First-principles data

ordered In<sub>0.75</sub>Al<sub>0.25</sub>P<sub>0.75</sub>As<sub>0.25</sub> in Amm2, orthorhombic
functional: r2SCAN
mean atomic volume: 25.0 Å³/atom